Computed values

| Formula | Space group | Theory | Result | experiment |
|---|---|---|---|---|
| cubic Hg6Nb | Fm-3m | DFT (PBEsol) | density 13.68 g/cm3; average nearest-neighbor distance ⟨dNN⟩ 3.030 Å; a 8.571 Å; mean distance d_avg of the 12 nearest atoms from the Nb site 3.030 Å | - |
| hexagonal ZrSiC2 | P6_3mc | DFT (PBEsol) | density 4.515 g/cm3; average nearest-neighbor distance ⟨dNN⟩ 1.950 Å; a 3.354 Å; unit-cell parameter c 10.82 Å; mean distance d_avg of the 4 nearest atoms from the Zr site 2.134 Å | - |
| orthorhombic Fe3C2 | Pnma | DFT (PBE) | density 7.589 g/cm3; average nearest-neighbor distance ⟨dNN⟩ 1.961 Å; a 5.469 Å; b 2.740 Å; unit-cell parameter c 11.19 Å; mean distance between the Fe site and its first-shell neighbors 2.009 Å | - |
| trigonal NbHf5C2N4 | P-3m1 | DFT (PBEsol) | density 12.91 g/cm3; average nearest-neighbor distance ⟨dNN⟩ 2.241 Å; a 3.188 Å; unit-cell parameter c 15.57 Å; mean distance d_avg of the 6 nearest atoms from the Nb site 2.244 Å | - |
| cubic Ti3Hg | Pm-3m | DFT-LDA | density 8.689 g/cm3; average nearest-neighbor distance ⟨dNN⟩ 2.854 Å; a 4.037 Å; mean distance d_avg of the 12 nearest atoms from the Ti site 2.854 Å | a = 4.165 Å (Cu3Au type, high-temperature form) |
| InBAsP | Pmm2 | DFT (PBEsol) | density 5.159 g/cm3; average nearest-neighbor distance ⟨dNN⟩ 2.178 Å; a 3.460 Å; b 3.737 Å; unit-cell parameter c 5.763 Å; mean distance d_avg of the 4 nearest atoms from the B site 2.097 Å | - |
| monoclinic LiInS | C2/m | DFT (PBEsol) | density 3.462 g/cm3; average nearest-neighbor distance ⟨dNN⟩ 2.408 Å; a 6.598 Å; b 8.486 Å; unit-cell parameter c 10.61 Å; angle between the a and c axes of the conventional cell 96.59 ° | - |
| rhombohedral ordered In0.25Al0.75P | R3m | DFT (PBE) | density 2.995 g/cm3; average nearest-neighbor distance ⟨dNN⟩ 2.399 Å; a 3.969 Å; unit-cell parameter c 38.97 Å; mean distance d_avg of the 4 nearest atoms from the P site 2.434 Å | - |
| hexagonal Ta2TiCN2 | P-6m2 | DFT (PBEsol) | density 11.81 g/cm3; average nearest-neighbor distance ⟨dNN⟩ 2.193 Å; a 2.950 Å; unit-cell parameter c 8.396 Å; mean distance d_avg of the 6 nearest atoms from the Ta site 2.222 Å | - |
| HfSn3Te8 | P2/m | PBE+D3(BJ) | density 7.106 g/cm3; average nearest-neighbor distance ⟨dNN⟩ 2.936 Å; a 7.328 Å; b 4.032 Å; unit-cell parameter c 12.30 Å; angle between the a and c axes of the conventional cell 91.11 ° | - |
| tetragonal Co2GePd2Si5 | P4mm | DFT (PBEsol) | density 6.975 g/cm3; average nearest-neighbor distance ⟨dNN⟩ 2.502 Å; a 2.854 Å; unit-cell parameter c 15.89 Å; mean distance d_avg of the 12 nearest atoms from the Ge site 2.848 Å | - |
| KYTi2O6 | I-42m | DFT (PBEsol) | density 4.702 g/cm3; average nearest-neighbor distance ⟨dNN⟩ 2.056 Å; a 5.356 Å; unit-cell parameter c 7.874 Å; mean distance d_avg of the 6 nearest atoms from the Ti site 1.959 Å | - |